Calculated properties

At the HSE06-D3(BJ)//r2SCAN+rVV10 level, the etch step HF(g) → F (on 1 Ge) + H (on 1 O) (HF splitting its H-F bond, starting over Ge and O) on clean rutile-type GeO₂(110) (1.07 nm² supercell) (remark: not checked against measurements; sensitive to the slab's thickness) shows a reaction energy ΔE_r (product relative to isolated reactants) of -1.79 eV.
According to r²SCAN, a Si vacancy near the interface of nitrided SiO2 on Si0.75Ge0.25(110) strained to Si (2.7 Å into the Si0.75Ge0.25 from interface 1, at a site bonded to 2 Ge + 2 Si) (remark: one site in one model; one charge is only metastable; a nearby site is lower; a lower state of another sort isn't counted; the defect moves or rebonds away from this site; includes a wider rearrangement of the stack; its rebonding leaves an atom further out short of a bond; not converged with the cell's size; the same calculation in HSE06 missed its lab check) has an E(+1/0) − E_V, with E_V of Si₀.₇₅Ge₀.₂₅ of -0.18 eV.
According to r²SCAN, diffusion of the Al self-interstitial along the coincidence interface of NiAl(110) with O-terminated α-quartz SiO2(0001) (matched at 15:8 surface cells, rotated by 30°, SiO2 strained by 2.9% and 0.8%) (remark: this method missed its lab check; an idealized interface; the defect's lowest form includes an antisite, and might come apart) has an E_segr vs the same defect in bulk NiAl (<0 = bound) of -6.37 eV.
At the LAK on r2SCAN geometries level, an O atom (bonded to 1 In and 2 Ga at 1.86 to 2.19 Å) in amorphous In-Ga mixed oxide with a molar In-to-Ga ratio of 1:1 (pristine structure from quench run 7) (remark: such values missed their lab check; a learned potential made the glass) shows a C_Q(¹⁷O) of 5.94 MHz.
At the r2SCAN on r2SCAN+rVV10 geometries level, an N atom (in C4H12NO3Si; bonded to 2 C and Si; accepting an H bond from O) of the adsorbed product of the step O-SiMe2(NMe2)* + O3 → O-SiMe(NMe2)(OOOMe)* (earlier: SiMe2(NMe2)2 binds at O-H and loses NMe2 as HNMe2) on (101) surface of α-cristobalite SiO₂ with a single-silanol density of 4.9 nm⁻² (surface concentration Γ = 0.61 nm⁻²) (remark: the product may have lower forms) shows an initial-state Bader charge of N (no core hole) of -1.51 e, an atoms-in-molecules (AIM) charge on N with the core vacancy present and its charge counted of -1.32 e and an increase in the adsorbate's Bader electron population with the core hole (an overestimate of the charge transfer) of 0.13.
According to r2SCAN with a full core hole, the O atom (of those within 4 Å) whose 1s level changes most at an O vacancy (charge +2) in amorphous In-Ga oxide (In:Ga = 2:1) (remark: such values missed their lab check; a learned potential made the glass; some sites aren't minima in HSE06; some sites include a lasting rearrangement of the glass) has a 1σ scatter of the O K-edge XAS center-of-gravity shift over 35 sites of 0.32 eV, a defect-induced shift of the O K-edge XANES centroid for the same atom (mean of the 11 sites with 2 In + 1 Ga coordination) of -0.10 eV, a defect-induced shift of the O K-edge XANES centroid for the same atom (mean of the 7 sites with 2 In + 2 Ga coordination) of -0.12 eV, a shift of the O K-edge absorption centroid relative to the same atom without the defect, mean over the 5 sites bonded to 3 In of -0.02 eV, a defect-induced shift of the O K-edge XANES centroid for the same atom (mean of the 6 sites with 3 In + 1 Ga coordination) of -0.33 eV and a defect-induced shift of the O K-edge XANES centroid for the same atom (mean of the 4 sites with 1 In + 2 Ga coordination) of 0.14 eV.
According to HSE, a Li–Li defect pair (Li_Zn–Li_Zn) in indium gallium zinc oxide (P2/m, monoclinic) (Ga and Zn ordered in rows, charge -1, spin 1/2, about Cs symmetry, nucleus: O with 2 Ga at 1.86 to 2.12 Å and 2 Zn at 2.03 Å, 2.67 Å from the atom with the most spin) has a p contribution to the site's PAW-sphere spin magnetisation of 0.037 electrons.
According to ωB97M-V/SMD//B3LYP-D4 with 12 explicit outer waters, [CeF₃(OH)(H₂O)₃]⁻(aq) (capped octahedral, doublet) has a sum of IAO charges on the outer-shell water molecules of -0.22 e.
According to r²SCAN, a Sr–Li defect pair (Sr_Hf–Liᵢ) in monoclinic hafnium(IV) oxide (defect charge of -1) has an O QTAIM charge (single atom, 3.0 Å from the defect centre, lower-valued of 2 site types there) of -1.34 e, a partial charge q from Bader analysis of one O atom 3.0 Å away from the defect center, the higher in signed value of 2 types there of -1.28 e, an O Bader charge (one atom, 3.3 Å from the defect center) of -1.28 e, an O Bader charge (one atom, 3.4 Å from the defect center) of -1.33 e, an O Bader charge (one atom, 3.6 Å from the defect center) of -1.34 e and an O Bader charge (one atom, 3.7 Å from the defect center) of -1.35 e.
According to r²SCAN, an additional tungsten atom in an a-C:H matrix with 36 atomic percent hydrogen (E_F = E_CBM − E_g/2) (remark: not checked against measurements; the glass is a bond-switching model; no lower charge was tried; an electronic state is unsure) has a stable charge state q of 0.00 e.
At the rev-vdW-DF2 level, the band of the Zr-O stretch of O bonded to Mo and Zr (mixed with the antisymmetric Zr-O stretch of O bonded to Mo and three Zr; Mo-O stretch of O bonded to Mo and three Zr; one mode per cell) at the reacting site after the step O-H* + MoO2Cl2 → O-MoO2Cl* + HCl on hydroxyl-covered monoclinic ZrO₂(1̄11) with 4.5 bridged OH groups per nm² (1.3 nm² supercell) (remark: not checked against measurements; the product may have lower forms; less sure, as it couples to atoms that were held) shows an infrared band strength per cell for out-of-plane polarisation of 12 km/mol.
According to HSE, a Ga–S defect pair (Ga_As–S_As) in gallium monoarsenide (charge +1, spin 1, about Cs symmetry, nucleus: Ga with 1 Ga at 2.39 Å, 2 As at 2.47 Å and 1 S at 2.50 Å, 2.39 Å from the atom with the most spin) (remark: the ground state is unsure; the isotropic part lacks core polarization) has an isotropic hyperfine parameter a(⁶⁹Ga) of -81.4 MHz and an anisotropic part (A∥ − a_iso)/2 of the ⁶⁹Ga hyperfine interaction of 2.14 MHz.